Simulation summary

crystal  space group  case  method  remark  substitution energy [eV]
IrNb  P4/mmm  zirconium atom occupying an iridium lattice site, 1 of 16 replaced  LDA  doubtful: it includes the strain energy of another functional's geometry  1.51
wurtzstannite copper zinc germanium sulfide  -  tungsten atom occupying a zinc lattice site, 1 of 4 replaced  vdW-DF-cx  doubtful: it includes the strain energy of another functional's geometry  2.96
C15 Cr2Ti  -  cobalt atom occupying a titanium lattice site, 1 of 8 replaced  LDA  doubtful: it includes the strain energy of another functional's geometry  1.72
Al4NiPt2Ru  I4/mmm  silver atom occupying a nickel lattice site, 1 of 4 replaced  HSE06  -  1.37
TlKTe2  I4/mcm  tin atom occupying a thallium lattice site, 1 of 8 replaced  r2SCAN  doubtful  -0.23
2H-tantalum diselenide  -  tellurium atom occupying a tantalum lattice site, 1 of 8 replaced  r2SCAN+D3(BJ)  -  4.07
double perovskite La2MgGeO6  -  barium atom occupying a lanthanum lattice site, 1 of 6 replaced  LDA  doubtful: it includes the strain energy of another functional's geometry  3.99
SrCu2O4  I41/a  S substituting for O, 1 in 16  r2SCAN+rVV10  -  2.23
ZrNbSe4  -  Bi substituting for Zr in a sheet, 1 in 6  MACE-MPA-0 (machine-learned potential)  -  3.72
wurtzite zinc oxide  -  hydrogen atom occupying an oxygen lattice site, 1 of 24 replaced  r2SCAN+D3(BJ)  -  4.70
Ni3CoSi8  Fmmm  antimony atom occupying a silicon lattice site, 1 of 16 replaced  PET-OMAD-S (machine-learned potential)  -  2.00
Sn2Ti2ZrS10  P3m1  nitrogen atom occupying a sulfur lattice site (site 6 of 10), 1 of 30 replaced  MACE-MPA-0+D3(BJ) (machine-learned potential)  -  2.29
Al3In4P2As5  Cm  tin atom occupying an arsenic lattice site (site 1 of 5), 1 of 15 replaced  r2SCAN+rVV10  -  2.21
Ir3Ti  P6_3/mmc  vanadium atom occupying a titanium lattice site, 1 of 6 replaced  r2SCAN  -  0.74
GaZnHf4  P4/mcc  thallium atom occupying a gallium lattice site, 1 of 4 replaced  r2SCAN  -  1.83
In2Pt  Fm-3m  magnesium atom occupying an indium lattice site, 1 of 16 replaced  r2SCAN  -  -0.32
Ni3Ti-type Pt3Ti  -  palladium atom occupying a platinum lattice site (site 1 of 2), 1 of 24 replaced  r2SCAN+D3(BJ)  doubtful: it includes the strain energy of another functional's geometry  0.19
Sc7Te  Cmcm  bromine atom occupying a tellurium lattice site, 1 of 4 replaced  r2SCAN  -  0.64
Sn3Ge13  Cm  Si substituting for Sn (site 3 of 3), 1 in 6  PET-MAD-S 1.6 (machine-learned potential)  -  -0.03
L12 MnPt3  Pm-3m  Ni substituting for Pt, 1 in 24  HSE06  -  -0.11
Mn3N2 (manganese(II) nitride)  I4/mmm  bismuth atom occupying a manganese lattice site (5-fold site), 1 of 24 replaced  vdW-DF2  doubtful: it includes the strain energy of another functional's geometry  5.76
orthorhombic Al6Mn  -  gold atom occupying a manganese lattice site, 1 of 4 replaced  HSE06  -  -0.65
AlNiLa  P2_1/c  tin atom occupying an aluminum lattice site, 1 of 8 replaced  MS-B86bl  doubtful: it includes the strain energy of another functional's geometry  -0.50
ZnMg3Si2O8  P-3m1  indium atom occupying a silicon lattice site, 1 of 6 replaced  PBEsol  -  7.11
Ge3Si7C2  Cm  N substituting for C (next to 2 Ge and 2 Si), 1 in 6  PET-OMat-S (machine-learned potential)  -  -0.60
Sn3Si5C6Ge2  P1  Pb substituting for Si (site 5 of 5), 1 in 10  r2SCAN  doubtful: the cells may differ in a second way, such as a distortion that only some of them made, so their differences needn't come from the stated change  1.15
A15 AlMo3  -  tin atom occupying a molybdenum lattice site, 1 of 24 replaced  r2SCAN+SOC  doubtful: it includes the strain energy of another functional's geometry  2.35
wolframite-type InVO4  P2/c  Rh substituting for In, 1 in 4  HSE06  -  2.23
Zr2HfS6  R-3  tantalum atom occupying a hafnium lattice site, 1 of 4 replaced  rVV10  doubtful  1.96
TlYSSe  P6_3mc  phosphorus atom occupying a selenium lattice site, 1 of 8 replaced  r2SCAN+rVV10  doubtful: it includes the strain energy of another functional's geometry  2.69
In3Rh2Hf3  P-62m  iron atom occupying a rhodium lattice site, 1 of 6 replaced  GAM  doubtful  1.65
NpSi2 (neptunium disilicide)  C2/c  tantalum atom occupying a neptunium lattice site, 1 of 8 replaced  PBEsol  -  1.17